Calculated properties

When Zr(NMe2)4 adsorbed on bare InP(110) (undissociated, 0.68 molecules/nm²) is calculated with r2SCAN+rVV10 (remark: this method missed its lab check), the adsorption energy (negative if bound) is -2.25 eV. When the recoil ejection of SiH from the surface of α-cristobalite SiO2(101) with 4.9 Si-H per nm² (COM kick to SiH along the outward normal, E_recoil = 23.13 eV, 3 Si-O bonds to slab, group's Si at depth 1.35 Å from topmost atom, A_cell = 1.63 nm², T = 0 K, one run) is calculated with r2SCAN molecular dynamics, the greatest force pulling the SiH back is 12.34 eV/Å, the rise of the SiH at the greatest force is 1.02 Å, the angle of its flight from the normal (as the SiH comes clear) is 41 degrees, the kinetic energy of its lateral motion (as the SiH comes clear) is 1.00 eV, the kinetic energy of its rotation and vibration (as the SiH comes clear) is 0.73 eV and the kinetic energy of the slab (as the SiH comes clear) is 2.05 eV. We ran HSE06 on r2SCAN geometries on a Ga atom (bonded to 4 O at 1.81 to 1.93 Å) in amorphous InGaZnO4 (cooled at 270 K/ps) (defect-free, quenched sample 6) (remark: such values missed their lab check; a learned potential made the glass) and found that its quadrupole coupling C_Q of ⁷¹Ga is 18.2 MHz. When TaCp(NH)(CO)2 adsorbed on N-terminated ε-TaN(10-11) is calculated with RPBE//rev-vdW-DF2 (remark: the same calculation in rev-vdW-DF2 missed its lab check; some starts fell apart, so it may be short-lived), the formation energy (against Ta(s), CH4(g), H2O(g), NH3(g) and H2(g)) is 6.86 eV.